With r2SCAN molecular dynamics, we obtain for one impact of a neutral 25 eV Ar atom on silanol-bearing α-cristobalite SiO2(101) (4.9 single SiOH/nm²) (perpendicular incidence, path 0.60 Å from H lying 0.1 Å above the top and 1.31 Å from O lying 0.3 Å below the top, slab temperature 0 K) (remark: the total energy wasn't well conserved; one trajectory, not a mean) an end-of-run kinetic energy of the non-escaping atoms at t = 236 fs of 7.44 eV, a change in potential energy ΔU at the end of the trajectory, t = 236 fs of 9.06 eV and an energy dissipated by the damping representing the surrounding solid by the end of the 236 fs run of 9.24 eV.